Q: What does r2SCAN+rVV10 give for BeCdTe2 (space group Pmn21)?
A: The a-axis hole effective mass is 0.20 m₀, the mh* along c is 0.94 m₀ and the mh* along b is 44 m₀.

Task: estimate the HSE06 result for HgCsTe (space group Immm).
Answer: computed band-gap energy 1.04 eV

Task: estimate the r²SCAN result for Ga4InAg3Sr2 (space group P-4m2).
Answer: unscreened free-carrier plasma energy ħω_p 5.25 eV, unscreened plasma energy (minimum over polarisation directions) 4.11 eV, lowest bulk plasmon energy 11.62 eV, plasmonic quality factor −ε1/ε2 at 633 nm 0.75, absorptance averaged over the solar spectrum in the opaque limit 32 % and fraction of daylight transmitted by a 10-nm-thick film 34 %

Q: What does r2SCAN+rVV10 give for MgAg6Br8 (space group Fm-3m)?
A: The average Bader volume per Ag atom is 19.7 Å^3, the average Bader volume per Mg atom is 6.1 Å^3 and the average Bader volume per Br atom is 30.6 Å^3.

Task: estimate the r²SCAN result for Zr2FeIr2CuAl2 (space group P-4m2).
Answer: maximum spin moment within an atomic sphere 2.34 μB

Task: estimate the r²SCAN result for MnCa3N3 (space group P63/m).
Answer: effective hole mass parallel to the ab plane 50 m₀ and mh* along c 1.1 m₀

Task: estimate the r²SCAN result for GaF3 (space group Pm-3m).
Answer: average Bader volume per Ga atom 6.3 Å^3 and average Bader volume per F atom 14.5 Å^3

Q: What does r²SCAN give for IrCaSr2O6 (space group I4/m)?
A: The valence-band separation Ev1 − Ev2 within the VBM spin channel is 0.30 eV.

Task: estimate the r²SCAN result for Pd12RhMn3 (space group P4/mmm).
Answer: cell volume per atom 14.8 Å³ per atom

Task: estimate the r2SCAN+rVV10 shifted to the HSE06 gap result for PdBa6S5 (space group C2/m).
Answer: computed blueshift of the absorption onset from the bandgap 0.12 eV, photon energy hν at the 10 per micron onset of direct absorption 2.32 eV, α_direct at λ = 589 nm 0.00 per μm and theoretical maximum power conversion efficiency of a 0.5 μm thick solar cell from direct absorption 16.8 %

Task: estimate the r2SCAN+rVV10 result for Y2LiTe3 (space group Immm).
Answer: Fermi-level density of states g(EF) in the presence of SOC 0.34 per eV per atom

Q: What does r²SCAN give for PdPtCuSn (space group F-43m)?
A: The average Bader volume per Pd atom is 16.3 Å^3, the average Bader volume per Pt atom is 19.5 Å^3, the average Bader volume per Cu atom is 11.4 Å^3 and the average Bader volume per Sn atom is 14.8 Å^3.

Q: What does r²SCAN give for Sc2InSi (space group Amm2)?
A: The orbital-resolved DOS at EF for Sc 3d (eV⁻¹ per Sc atom) is 1.00, the orbital-resolved DOS at EF for In 5s (eV⁻¹ per In atom) is 0.011, the orbital-resolved DOS at EF for In 5p (eV⁻¹ per In atom) is 0.31 and the orbital-resolved DOS at EF for Si 3p (eV⁻¹ per Si atom) is 0.17.

Q: What does r²SCAN give for Zn2MgSr8 (space group C2/m) (remark: elastically unstable)?
A: The elastic constant C46 is 2.8 GPa.

Q: What does r2SCAN+U give for BaCuS2O8 (space group P-1)?
A: The maximum spin moment within an atomic sphere is 0.78 μB.

Task: estimate the r²SCAN result for Zn3Ag2Pd (space group Cmmm).
Answer: cell volume per atom 15.0 Å³ per atom